Compound  Space group  Method  Absorption threshold for vertical transitions at α = 1 μm⁻¹ [eV]  Theoretical absorption threshold measured from the band-gap energy [eV]  Absorption threshold for vertical transitions at α = 10 μm⁻¹ [eV]  α_direct at λ = 589 nm [per μm]  Ideal solar conversion efficiency of a 0.5 micron thick PV cell without phonon-assisted absorption [%]
MgZnF4  C2/m  r2SCAN+rVV10 shifted to the HSE06 gap  8.22  0.85  9.07  0.00  0.0
gallium oxybromide (GaOBr)  Pca2_1, #29  r2SCAN+rVV10 shifted to the HSE06 gap  3.51  0.20  5.46  0.00  1.4
C4H12O10Sr  P-1, #2  r2SCAN+rVV10 shifted to the HSE06 gap  6.36  0.22  6.40  0.00  0.0
RbCaCoBr5  C2/c, #15  r2SCAN+U+rVV10 shifted to the HSE06 gap  4.41  0.02  4.55  0.00  0.0
C23H40N2O5  P1, #1  r2SCAN+rVV10 shifted to the HSE06 gap  5.10  0.16  5.26  0.00  0.0
CsNaSeCl6  P312, #149  r2SCAN+rVV10 shifted to the HSE06 gap  4.04  0.11  4.04  0.00  0.0
MgCd3(SeO3)4  P-1  r2SCAN shifted to the HSE06 gap  5.42  0.09  5.78  0.00  0.0
monoclinic lithium hexafluorogallate  -  r2SCAN shifted to the HSE06 gap  9.36  0.23  9.78  0.00  0.0
Bi7O5F11  C2, #5  r2SCAN shifted to the HSE06 gap + spin-orbit coupling  4.74  0.02  4.99  0.00  0.0
thiophosphoryl fluoride (PSF3)  P2_1/c, #14  r2SCAN+rVV10 shifted to the HSE06 gap  6.34  0.12  7.00  0.00  0.0
Cu5Mn2(PO4)4(OH)2  P-1, #2  r2SCAN+U shifted to the HSE06 gap  3.39  0.00  3.50  0.00  1.7
C2H4N5NaO6  C2/c, #15  r2SCAN+rVV10 shifted to the HSE06 gap  4.27  0.00  4.30  0.00  0.0
PO2  P21/m  r2SCAN+rVV10 shifted to the HSE06 gap  6.24  0.07  6.45  0.00  0.0
Ca3MoN4  Pmn21  r2SCAN shifted to the HSE06 gap  3.84  0.12  4.09  0.00  0.2
CsCuMgS2  Cmme, #67  r2SCAN+rVV10 shifted to the HSE06 gap  3.56  0.28  4.38  0.00  1.3
K8OI3Br3  R-3m, #166  r2SCAN+rVV10 shifted to the HSE06 gap  4.16  0.95  6.09  0.00  1.3
Li2FeF5  C2/c, #15  r2SCAN+U shifted to the HSE06 gap  5.05  0.09  5.72  0.00  0.0
NaTlBaCl6  P312, #149  r2SCAN+rVV10 shifted to the HSE06 gap  3.81  0.08  4.10  0.00  0.2
C14H18N12O8Zn  P-1, #2  r2SCAN+rVV10 shifted to the HSE06 gap  4.14  0.06  4.78  0.00  0.0
Na3CmCl6  R3  r2SCAN+rVV10 shifted to the HSE06 gap  6.58  0.34  6.64  0.00  0.0
CeAl(BO3)2  R-3  r2SCAN+U shifted to the HSE06 gap  6.06  1.50  7.42  0.00  0.0
Cs2ReCl5F  I4mm, #107  r2SCAN+rVV10 shifted to the HSE06 gap  3.37  0.28  3.41  0.00  1.2
C26H26BrN3O3  P1, #1  r2SCAN+rVV10 shifted to the HSE06 gap  3.18  0.02  3.24  0.00  1.8
SrMgH4  Cmc2_1, #36  r2SCAN shifted to the HSE06 gap  4.43  0.73  4.85  0.00  0.0
C4H8Cl2O2Sn  P2_1/c, #14  r2SCAN+rVV10 shifted to the HSE06 gap  6.51  0.17  6.69  0.00  0.0
Rb2KPb2F7  C2/m  r2SCAN shifted to the HSE06 gap  5.74  0.84  5.80  0.00  0.0
Cs6CdF8  R-3  r2SCAN shifted to the HSE06 gap  7.07  0.20  7.96  0.00  0.0
LiCd2(SeO3)2(OH)  P21/c  r2SCAN shifted to the HSE06 gap  5.16  0.04  5.61  0.00  0.0
EuCm3V4O16  C222  r2SCAN shifted to the HSE06 gap  3.03  0.02  3.10  0.00  3.3
BaIn2CrF8  P-1, #2  r2SCAN+U shifted to the HSE06 gap  4.35  0.68  4.97  0.00  0.1
LiLaO2  P2_1/c, #14  r2SCAN shifted to the HSE06 gap  5.55  0.36  5.93  0.00  0.0
KPaGeO5  C2/c, #15  r2SCAN shifted to the HSE06 gap + spin-orbit coupling  5.41  0.42  6.09  0.00  0.0